Simulation summary

formula, symmetry, case, functional, result
MgZnO2, No. 156, "(0001) biaxial strain, ε = +1.5%", rigid-ion Morse (force field), strain energy E_s 2.187 meV per atom; ⟨σ_∥⟩ (tension positive) 1.818 GPa
Ta2NbRu3, No. 123, -, DFT (PBEsol), volume 15.6 Å³/atom
Pb4S3Se, Cmmm, -, mBJ, calculated bandgap energy 1.10 eV
GaAlAsBi, R3m, "+1% biaxial strain in the (11-20) plane, other dimensions held", DFT (PBE), average nearest-neighbour interatomic distance 2.583 angstrom; min. Al–1NN distance 2.500 angstrom; longest Al–X distance (X = first-shell neighbor) 2.725 angstrom